DFT results

the aqueous oxidation of the Si-Si bond of SiH(OH)-Si on an edge of a ten-atom cage cut from silicon and capped with H, as on a (100) face (a cluster model of silicon) by H2O2 with F⁻, 3 further explicit waters, etchant at 1 mol/L, its parts already together, multistep oxidation; ωB97M-V/SMD//B3LYP-D4 (remark: this method missed its lab check); Gibbs energy of activation at 25 °C taken as the largest increase from the reactants or any preceding minimum 58.9 kJ mol⁻¹; decadic logarithm of the Eyring–Polanyi rate per bond in s⁻¹ at 25 °C with the pre-formed etchant complex at 1 mol dm⁻³ 2.5
the aqueous cleavage of the Hf-O bond of Hf(OH)3-OHf(OH)3 (a cluster model of HfO2) by HF, 4 further explicit waters, etchant at 1 mol/L, an alternative to the lowest path found, a path on which the metal first binds the new group; ωB97M-V/SMD//B3LYP-D4 (remark: this method missed its lab check; the metal has fewer neighbors than in many solids, so may react far more easily than its film; the metal may hold too few waters; ωB97M-V's barriers on metals are below measured ones; forms with a further bridge, which can be much lower, were left out); Gibbs energy of activation at 25 °C taken as the largest increase from the reactants or any preceding minimum 56.1 kJ mol⁻¹
the aqueous cleavage of the Si-N bond of SiCl(OH)2-NHSiH3 (a cluster model of nitride with leftover Cl) by H2F3⁻, 3 further explicit waters, etchant at 1 mol/L, associative path; PBE0-D3(BJ)/SMD//B3LYP-D4 (remark: this method missed its lab check; ωB97M-V's Si-N barriers are far below those from measured etch rates); Gibbs energy of activation at 25 °C taken as the largest increase from the reactants or any preceding minimum 37.8 kJ mol⁻¹; base-10 logarithm of the per-bond Eyring rate in s⁻¹ at 25 °C and an etchant concentration of 1 mol L⁻¹ 6.2
aqueous oxidation of the Si-H bond of Si-H at a corner of a ten-atom cage cut from silicon and capped with H, as on a (111) face (a cluster model of silicon) by H2O2 with F⁻, stepwise oxidation mechanism, with 3 additional explicit waters, etchant as a preformed complex at 1 M; LC-ωPBE-D3(BJ)/SMD//B3LYP-D4 (remark: this method missed its lab check); Gibbs energy of activation at 25 °C taken as the largest increase from the reactants or any preceding minimum 157.1 kJ mol⁻¹; decadic logarithm of the Eyring–Polanyi rate per bond in s⁻¹ at 25 °C with the pre-formed etchant complex at 1 mol dm⁻³ -14.7
reaction of HCl with MoO2(OH)–OMoO2OH (model compound for MoO3) that cleaves the Mo–O linkage in aqueous solution, with 3 extra waters treated explicitly, 1 mol L⁻¹ preassembled etchant, metal first coordinates the incoming group; ωB97M-V/SMD//B3LYP-D4 (remark: this method missed its lab check; the metal has fewer neighbors than in many solids, so may react far more easily than its film; the metal may hold too few waters; ωB97M-V's barriers on metals are below measured ones; forms with a further bridge, which can be much lower, were left out); Gibbs energy of activation at 25 °C taken as the largest increase from the reactants or any preceding minimum 40.7 kJ mol⁻¹; decadic logarithm of the Eyring–Polanyi rate per bond in s⁻¹ at 25 °C with the pre-formed etchant complex at 1 mol dm⁻³ 5.7
reaction of H3PO4 with Si(OSiH3)F2–OSiH3 (model compound for SiO2) that cleaves the Si–O linkage in aqueous solution, associative pathway, 4 additional explicit waters, etchant concentration 1 mol/L; r²SCAN-D4/SMD//B3LYP-D4 (remark: this method missed its lab check); Gibbs energy of activation at 25 °C taken as the largest increase from the reactants or any preceding minimum 52.2 kJ mol⁻¹; base-10 logarithm of the per-bond Eyring rate in s⁻¹ at 25 °C and an etchant concentration of 1 mol L⁻¹ 3.6
aqueous-phase reaction of HF plus H3O⁺ with the hafnium silicate model cluster HfF3–OSi(OH)3 that breaks the Hf–O bond, 3 further explicit waters, etchant at 1 mol/L, its parts already together, a second alternative to the lowest path found, a path on which the metal first binds the new group; ωB97M-V/C-PCM//B3LYP-D4 (remark: this method missed its lab check; the metal has fewer neighbors than in many solids, so may react far more easily than its film; the metal may hold too few waters; ωB97M-V's barriers on metals are below measured ones; forms with a further bridge, which can be much lower, were left out); Gibbs energy of activation at 25 °C taken as the largest increase from the reactants or any preceding minimum 32.2 kJ mol⁻¹
aqueous cleavage of the Si-O bond of Si(OH)3-OH by water (helped by acetic acid), explicit solvation by 3 further H2O, 1 mol dm⁻³ etchant, associative mechanism as an alternative to the lowest route found; PBE0-D3(BJ)/SMD//B3LYP-D4 (remark: this method missed its lab check); Gibbs energy of activation at 25 °C taken as the largest increase from the reactants or any preceding minimum 70.9 kJ mol⁻¹